Computed values

## Hf2CoPt3Si4 (space group C222, no. 21)
MACE-MPA-0 (machine-learned potential) results
remark: without LO-TO splitting
top optical phonon: 501 cm⁻¹

## LuPdIn (space group P-62m, no. 189), (0001) biaxial strain, ε = -2%
PBEsol results
theoretical band gap: 0.00 eV

## CaMn2As2 (space group P-3m1, no. 164), (0001) biaxial strain, ε = -2%
PBE results
remark: doubtful
density of states within about 0.2 eV of the Fermi level: 0.344 states/eV per atom

## TiSi2O6 (space group C2, no. 5), -2.4% strain applied along the [010] axis
rigid-ion Morse (force field) results
energy relative to the unstrained cell: 1.567 meV/atom
uniaxial stress, positive in tension: -1.456 GPa

## molybdenum trioxide (MoO3), ultrathin sheet, both in-plane lattice constants changed by +0.75%
PBE results
hole mass (harmonic mean over directions): 1.267 m_e
energy relative to the unstrained cell: 0.747 meV/atom
mean in-plane stress, positive in tension: 0.995 N/m

## InAlGa2As2Bi2 (space group Pm, no. 6)
MACE-MPA-0 (machine-learned potential) results
lowest optical phonon at the zone centre (negative if imaginary): 33.94 cm⁻¹

## ordered In0.5Al0.5Sb (space group R3m, no. 160)
r2SCAN results
bulk modulus: 49 GPa

## PtFe3Mn4O12 (space group P-1, no. 2)
PBE+U results
largest spin moment on one atom: 4.660 μB

## Ga2Al2N2AsP (space group P2, no. 3)
r2SCAN results
lattice constant a: 4.982 Å
lattice constant b: 4.987 Å
lattice constant c: 5.018 Å
density: 4.360 g/cm³
mean distance to the nearest neighbour: 2.083 Å
β of the conventional cell: 90.13 °

## InTaO4 (space group P-4m2)
r2SCAN results
theoretical band gap: 3.15 eV

## aluminum antimonide (AlSb), -1% strain applied along the [111] axis
PBE+D3 results
remark: doubtful: the k-points may have missed a band edge, or a crossing of bands
mean electron mass: 0.17 electron masses
measured: unstrained AlSb (zincblende, F-43m): electron mass = 0.4 m_e

## HfTaMoC3 (space group P-3m1), P-3m1 order with 33% unlike pairs
PBEsol results
density of states within about 0.4 eV of the Fermi level: 0.329 states/eV per atom
energy relative to the P3m1 order: -7.870 meV/atom

## Zn2AsBr (space group P3m1, no. 156)
PET-MAD-S 1.6 (machine-learned potential) results
elastic constant C44: 6.96 GPa
Poisson's ratio (Hill average): 0.291

## GePb4C5 (space group R3m, no. 160)
rev-vdW-DF2 results
density: 9.469 g/cm³
mean distance to the nearest neighbour: 2.188 Å
lattice constant a: 2.964 Å
lattice constant c: 66.48 Å
mean distance from the Pb site to its first shell of neighbours: 3.031 Å

## PbFe2HfO6 (space group R32)
WC results
remark: not the ground state
net moment: 0.75 μB per atom

## ordered W0.5Mo0.5 (space group Cmmm, no. 65), (001) biaxial strain, ε = -2.4%
EAM (force field) results
remark: without LO-TO splitting
top optical phonon: 268 cm⁻¹

## WMo3N4 (space group P-3m1), +1% biaxial strain in the (0001) plane
PBE results
strain normal to the (0001) plane: -0.563 %

## HfPtPd2Ge2 (space group P2/m, no. 10)
PET-OMAD-S (machine-learned potential) results
volume: 15.9 Å³ per atom

## LiCo3C (space group Pm-3m, no. 221), spin-polarized, FM
MS2 results
remark: doubtful
volume: 10.7 Å³ per atom

## HfSiO4 (space group Cmmm)
HSE06@PBE results
theoretical smallest direct gap: 3.781 eV

## CuAlTi2O6 (space group R3, no. 146), (0001) biaxial strain, ε = -1.5%
HSE06 results
theoretical band gap: 2.21 eV

## GaAlNAs (space group P3m1, no. 156), (0001) biaxial strain, ε = +1%
PBEsol results
lowest optical phonon at the zone centre (negative if imaginary): 83.05 cm⁻¹

## 6H-ZnSe (space group P63mc), +1.5% uniaxial strain along [1-100]
HSE06+D3(BJ) results
theoretical smallest direct gap: 2.478 eV
measured: unstrained ZnSe (F-43m): band gap = 2.58 eV (298 K)

## tin telluride (SnTe), ultrathin sheet
LDA results
theoretical smallest direct gap: 0.488 eV

## ZnIn6SiN8 (space group Pm, no. 6)
WC results
remark: doubtful: the gap is so narrow that the bands may be crossed or inverted
theoretical band gap: 0.03 eV

## Ti2Si3C5 (space group R3m, no. 160), -0.8% strain applied along the [1-100] axis
SevenNet-l3i5+D3(BJ) (machine-learned potential) results
energy relative to the unstrained cell: 0.511 meV/atom
uniaxial stress, positive in tension: -1.815 GPa

## HfZr2SiO8 (space group C2/m, no. 12)
SevenNet-0+D3(BJ) (machine-learned potential) results
energy of formation: -3.18 eV per atom

## Ca2CrNiO6 (space group P4/mmm, no. 123)
PET-OMat-S (machine-learned potential) results
lowest optical phonon at the zone centre (negative if imaginary): -292.9 cm⁻¹

## Zn3P2 (space group Pn-3m)
LDA results
energy of formation: 0.06 eV per atom
measured: Zn3P2 (P42/nmc): formation enthalpy = -165.3 kJ/mol (298 K)

## ScHO2 (space group Cmc2_1, no. 36), 4 GPa
r2SCAN+rVV10 results
remark: doubtful
hole mass (harmonic mean over directions): 1.042 m_e

## ReBiO4 (space group Cmcm)
LDA results
density of states within about 0.4 eV of the Fermi level: 0.234 states/eV per atom

## ordered Si0.5Ge0.5 (space group Imm2, no. 44)
PET-OMAD-S (machine-learned potential) results
bulk modulus: 76 GPa